Simulation summary

Task: estimate the HSE06 result for La5Nb2O12 in C2/m (+2.25% uniaxial strain along [100]).
Answer: density of electronic states g(E) within roughly 0.4 eV on either side of the Fermi level 0.074 states/eV per atom

Q: What does r2SCAN give for monoclinic Sn₂CuSb₃ in Cc (P = 4 GPa)?
A: The density of electronic states g(E) within roughly 0.4 eV on either side of the Fermi level is 0.106 states/eV per atom.

Q: What does HSE06 give for PtMn in P4/mmm (remark: doubtful: the run may have ended in a false, metastable or unconverged electronic or spin state)?
A: The density of electronic states g(E) within roughly 0.4 eV on either side of the Fermi level is 0.267 states/eV per atom.

Q: What does AM05 give for tetragonal PtCr₂WC in P4/mmm (under biaxial strain of -0.5% in the (001) plane)?
A: The density of electronic states g(E) within roughly 0.4 eV on either side of the Fermi level is 0.966 states/eV per atom and the highest spin moment of any atom is 0.991 μ_B.

Task: estimate the HSE06 result for monoclinic Mo₄VNb in P2₁/m (under biaxial strain of +2.4% in the (001) plane).
Answer: density of electronic states g(E) within roughly 0.4 eV on either side of the Fermi level 0.462 states/eV per atom and mean in-plane stress (negative in compression) 9.011 GPa

Q: What does PBEsol give for orthorhombic CdZnRu₂Cr in Pmmn?
A: The density of electronic states g(E) within roughly 0.4 eV on either side of the Fermi level is 0.812 states/eV per atom.

Q: What does WC give for ZrPt2Ni in I4/mmm?
A: The density of electronic states g(E) within roughly 0.4 eV on either side of the Fermi level is 0.691 states/eV per atom.

Q: What does rev-vdW-DF2 give for trigonal WTaS₂Te₂ in P3m1 (under biaxial strain of -3.6% in the (0001) plane) (remark: doubtful: the average over energy may be far from the value at the Fermi level itself, and can even change the other way)?
A: The density of electronic states g(E) within roughly 0.4 eV on either side of the Fermi level is 0.499 states/eV per atom.